Simulation summary

Formula	Symmetry	Functional	Result
Hf4Co3Ni	No. 166	r2SCAN	size of the spin moment per hafnium atom with spin-orbit interaction included 0.18 μ_B; size of the spin moment per cobalt atom with spin-orbit interaction included 1.42 μ_B; size of the spin moment per nickel atom with spin-orbit interaction included 0.51 μ_B; net μ_spin (SOC) 2.07 μB per formula unit
FeRh2Ir	No. 65	r2SCAN	size of the spin moment per iron atom with spin-orbit interaction included 3.32 μ_B
Tl2AgCeCl6	No. 14	r2SCAN+U	size of the spin moment per cerium atom with spin-orbit interaction included 0.98 μ_B; net μ_spin (SOC) 0.99 μB per formula unit
Mg3NpZr2N6	No. 12	r2SCAN	size of the spin moment per neptunium atom with spin-orbit interaction included 2.36 μ_B
Ce4Sb3	No. 220	r2SCAN+rVV10	size of the spin moment per cerium atom with spin-orbit interaction included 1.31 μ_B; net μ_spin (SOC) 6.90 μB per formula unit
KNaPuBr6	P-31c	r2SCAN+rVV10	size of the spin moment per plutonium atom with spin-orbit interaction included 3.81 μ_B; net μ_spin (SOC) 3.86 μB per formula unit
neptunium tribromide (NpBr3)	No. 63	r2SCAN+rVV10	size of the spin moment per neptunium atom with spin-orbit interaction included 3.64 μ_B
MnNiPtAl	No. 119	r2SCAN	size of the spin moment per manganese atom with spin-orbit interaction included 3.79 μ_B; size of the spin moment per nickel atom with spin-orbit interaction included 0.63 μ_B; size of the spin moment per platinum atom with spin-orbit interaction included 0.24 μ_B; net μ_spin (SOC) 4.59 μB per formula unit
CoFePaO6	No. 102	r2SCAN+U	size of the spin moment per cobalt atom with spin-orbit interaction included 1.36 μ_B; size of the spin moment per iron atom with spin-orbit interaction included 3.94 μ_B; net μ_spin (SOC) 6.01 μB per formula unit
Rb2NaPuBr6	No. 14	r2SCAN+rVV10	size of the spin moment per plutonium atom with spin-orbit interaction included 4.64 μ_B; net μ_spin (SOC) 4.86 μB per formula unit
CoRhPt2	No. 65	r2SCAN	size of the spin moment per cobalt atom with spin-orbit interaction included 2.23 μ_B; size of the spin moment per rhodium atom with spin-orbit interaction included 0.38 μ_B; size of the spin moment per platinum atom with spin-orbit interaction included 0.28 μ_B; net μ_spin (SOC) 3.03 μB per formula unit
Cs3ReCl8	P63mc	r2SCAN+rVV10	size of the spin moment per rhenium atom with spin-orbit interaction included 1.29 μ_B; net μ_spin (SOC) 1.93 μB per formula unit
K2UTaO6	No. 225	r2SCAN+U	size of the spin moment per uranium atom with spin-orbit interaction included 0.84 μ_B
Na4Mn3TaS8	No. 166	r2SCAN	size of the spin moment per manganese atom with spin-orbit interaction included 4.12 μ_B; net μ_spin (SOC) 4.56 μB per formula unit
AgNpBr6	No. 12	r2SCAN+rVV10	size of the spin moment per silver atom with spin-orbit interaction included 0.25 μ_B; size of the spin moment per neptunium atom with spin-orbit interaction included 2.68 μ_B; net μ_spin (SOC) 1.90 μB per formula unit
CsPb2CeCl8	No. 10	r2SCAN+U	size of the spin moment per cerium atom with spin-orbit interaction included 0.98 μ_B; net μ_spin (SOC) 0.99 μB per formula unit